DFT results

With r2SCAN, we obtain for MnTcF6 (space group R-3) a ΔH_f of -2.67 eV per atom.
Calculations on Li3MnO4 (space group Pmn21) with r2SCAN+U yield a ΔH_f of -1.99 eV per atom.
Calculations on RbScCl3 (space group P63/mmc) with PBE yield a ΔH_f of -1.99 eV per atom.
Calculations on LiErMg3O5 (space group Imm2) with r2SCAN yield a ΔH_f of -3.04 eV per atom.
Calculations on PbBiO2Br (space group P4/nmm) with r2SCAN+rVV10 yield a ΔH_f of -1.29 eV per atom.
Calculations on Cr3Ru3SiP2 (space group P-62m) with PBE yield a ΔH_f of -0.42 eV per atom.
Calculations on Si2H4Cl3 (space group P1) with r2SCAN+D4 yield a ΔH_f of -0.50 eV per atom.
With r2SCAN+rVV10, we obtain for Pb2OI2 (space group C2/m) a ΔH_f of -0.99 eV per atom.